Computed values

formula  space group  system  functional  remark  result  experimental value
Y₃PdAl₃Si₂  P6̄2m  -  r²SCAN  -  average interband ε₂ between 800 and 2500 nm 20  -
CeAgSn  P6₃mc  -  r²SCAN  -  5s orbital population per Sn atom (occupied states) 1.4; normalized first moment of the occupied Sn 5s projected density of states about E_F -7.52 eV; 5p orbital population per Sn atom (occupied states) 3.1; normalized first moment of the occupied Sn 5p projected density of states about E_F -2.03 eV  -
Y2MnIr3P4  P-4m2  -  r²SCAN  -  magnitude of the Mn spin magnetic moment with spin-orbit coupling 3.36 μ_B  -
Nd₅Sb₃  P6₃/mcm  -  r2SCAN+rVV10  -  average Bader volume of Nd 25.3 Å^3; average Bader volume of Sb 38.3 Å^3  -
TiTaN  P4/mmm  -  HSE06  -  calculated fundamental gap including spin–orbit effects 0.00 eV  -
TlHg2PdBr8  P-1  -  r2SCAN+rVV10  -  effective mass of electrons 3.00 mₑ  -
ScAu₂Al  Fm3̄m  -  r²SCAN  -  density of electronic states at ε_F 0.44 per eV per atom  -
La7RhBr12  R-3  -  r2SCAN+rVV10  -  distance between the nearest lanthanum and rhodium atoms 2.84 Å; distance between the nearest lanthanum and bromine atoms 3.03 Å  -
Cs₂PrNdS₄  P2/m  -  HSE06  4f levels left out  calculated minimum vertical gap between the valence and conduction bands 3.00 eV  -
ScIrCuSi₂  I4̄m2  -  r²SCAN  -  3p orbital population per Si atom (occupied states) 3.1; normalized first moment of the occupied Si 3p projected density of states about E_F -4.31 eV  -
Er2Ni2Pb  Cmmm  -  r²SCAN  -  average Bader charge of Er 1.50 e; average Bader charge of Ni -1.00 e; average Bader charge of Pb -1.00 e  -
Pu₂C₂Br  C2/c  -  r²SCAN  -  magnitude of the Pu spin magnetic moment with spin-orbit coupling 4.09 μ_B  -
InSnS3  P-31m  -  r2SCAN+rVV10  -  pressure derivative of the band gap -85.5 meV/GPa; calculated band-gap deformation potential dE_g/d ln V 2.11 eV; calculated direct band gap deformation potential ∂E_g,dir/∂ln V 0.21 eV; bulk modulus 24.7 GPa  -
VGe2  I4/mmm  -  r²SCAN  -  average Bader charge of V 0.94 e; average Bader charge of Ge -0.47 e  -
Hf₂IrCu  P2₁/m  -  r²SCAN  -  average Bader charge of Hf 1.63 e; average Bader charge of Ir -2.28 e; average Bader charge of Cu -0.98 e  -
NaCuTe  P4/nmm  -  r²SCAN  -  average Bader volume of Na 9.8 Å^3; average Bader volume of Cu 15.5 Å^3; average Bader volume of Te 42.3 Å^3  -
AuTc(PO₄)₂  P1̄  -  r²SCAN  -  5d orbital population per Au atom (occupied states) 9.2; DOS-weighted average of E − E_VBM over occupied Au 5d states -2.84 eV; 4d orbital population per Tc atom (occupied states) 4.7; DOS-weighted average of E − E_VBM over occupied Tc 4d states -3.72 eV; 3p orbital population per P atom (occupied states) 1.0; DOS-weighted average of E − E_VBM over occupied P 3p states -6.56 eV  -
ZnNi₃B₄O₁₀  P1  -  HSE06  -  calculated energy gap 5.31 eV  -
HfZr₂TiN₄  P2/m  -  r²SCAN  -  Im ε_inter at ħω = 3 eV 1.4; Im ε_inter at ħω = 5 eV 4.9  -
BaIr₂SnSb  P2₁/m  Mössbauer hyperfine parameters of 119Sn  r²SCAN  -  chemical isomer shift of tin relative to SnO₂ or CaSnO₃ 1.75 mm/s; Sn quadrupole splitting 0.68 mm/s; zz component of the Sn electric-field-gradient tensor in its principal axis system -8.20 ×10²¹ V/m²; EFG asymmetry parameter η at the Sn site 0.01  -
KNa₂H₃  P3̄m1  -  HSE06  -  calculated energy gap 4.54 eV  -
GdOsRhSi2  I-4m2  -  r²SCAN  -  zz component of the Si electric-field-gradient tensor in its principal axis system -1.82 ×10²¹ V/m²; EFG asymmetry parameter η at the Si site 0.53  -
Pd₅Sb₂Se₂  C2/m  -  r²SCAN  -  average Bader volume of Pd 18.4 Å^3; average Bader volume of Sb 21.1 Å^3; average Bader volume of Se 23.1 Å^3  -
Y₃Pd₂Zn  P4/mmm  -  r²SCAN  -  zz component of the Pd electric-field-gradient tensor in its principal axis system -1.74 ×10²¹ V/m²; EFG asymmetry parameter η at the Pd site 0.00; magnitude of the Pd quadrupole coupling constant 27.8 MHz; highest Pd NQR frequency 8.33 MHz; zz component of the Zn electric-field-gradient tensor in its principal axis system 1.85 ×10²¹ V/m²; EFG asymmetry parameter η at the Zn site 0.00  -
tetragonal FeSi₂  -  -  r²SCAN  -  shear modulus 140 GPa; E-modulus 340 GPa; Poisson coefficient 0.21; density 5.06 g/cm³; bulk modulus 193 GPa; universal anisotropy index A^U 0.10  density 4.69 g/cm³ (α, pycnometric), bulk modulus 182 GPa (α); FeSi2 (Cmce): Young's modulus 205 GPa
AgAlGeSe₄  I4̄  -  r2SCAN+rVV10  -  zz component of the Ag electric-field-gradient tensor in its principal axis system 3.53 ×10²¹ V/m²; EFG asymmetry parameter η at the Ag site 0.00; zz component of the Al electric-field-gradient tensor in its principal axis system -0.108 ×10²¹ V/m²; EFG asymmetry parameter η at the Al site 0.00; magnitude of the Al quadrupole coupling constant 0.384 MHz; highest Al NQR frequency 0.115 MHz  -
TaCoAl₅  P4/mmm  -  r²SCAN  -  color coordinate L* 75; CIE a* 1; b* 4; C*_ab 4  -
CsNaNbF6  P-31c  -  HSE06  -  calculated energy gap 2.41 eV  -
BeS  R3m  -  HSE06  -  calculated minimum vertical gap between the valence and conduction bands 5.22 eV; calculated fundamental gap including spin–orbit effects 4.07 eV  BeS (F-43m): band gap 5.5 eV
Ba3SrTi4O12  I4mm  -  r²SCAN  -  5p orbital population per Ba atom (occupied states) 5.9; DOS-weighted average of E − E_VBM over occupied Ba 5p states -10.21 eV; 3d orbital population per Ti atom (occupied states) 2.0; DOS-weighted average of E − E_VBM over occupied Ti 3d states -3.13 eV; 2p orbital population per O atom (occupied states) 5.1; DOS-weighted average of E − E_VBM over occupied O 2p states -2.20 eV  -
KAs  P2₁2₁2₁  -  r2SCAN+rVV10  -  heat of formation -0.59 eV per atom  formation enthalpy -102.9 kJ/mol (298 K)
Ta3SBr7  Cm  -  r2SCAN + SOC  -  r²SCAN bandgap including SOC 1.00 eV  -